{"compound": "Sc4CoRh2Ga", "space_group": "R-3m", "method": "r2SCAN", "volume [Å³ per atom]": 17.0}
{"compound": "NiBi3", "space_group": "Im-3", "method": "r2SCAN+rVV10", "field gradient Vzz (Ni) [×10²¹ V/m²]": -1.25, "field gradient's asymmetry (Ni)": 0.00, "quadrupole coupling size (Ni) [MHz]": 4.91, "highest NQR line (Ni) [MHz]": 2.46, "field gradient Vzz (Bi) [×10²¹ V/m²]": -26.2, "field gradient's asymmetry (Bi)": 0.51}